Simulation summary

Compound  Symmetry  Method  c44 [GPa]  Poisson's ratio νH in the Hill approximation  Polycrystalline P-wave velocity [km/s]  S-wave velocity of the polycrystalline material [km/s]  Debye temperature from elastic wave velocities [K]
Al1 Nb2 Ru4 Ti1  R3̄m  PET-OMat-S (machine-learned potential)  89.69  0.313  6.055  3.157  425.0